DFT results

transition-state theory on r2SCAN+rVV10 gives the etch step (*Si)3SiCl + HCl(g) → (*Si)2SiCl2 + *SiH (HCl breaking the Si-Si back bond) on Si(111) terminated with one Cl per outermost Si atom (A = 1.15 nm² per surface cell) (remark: this method missed its lab check on barriers; other bonds change too) a log10 of the rate of crossing the barrier in s⁻¹ (from the gas at 1 Torr, per free site, 25 °C) of -44.4, a log10 of the rate of crossing the barrier in s⁻¹ (from the gas at 1 Torr, per free site, 250 °C) of -24.4, a log10 of the rate of crossing the barrier in s⁻¹ (from the gas at 1 Torr, per free site, 600 °C) of -13.6 and a log10 of the rate constant of crossing the barrier in s⁻¹ (from the adsorbed state, 25 °C) of -38.0.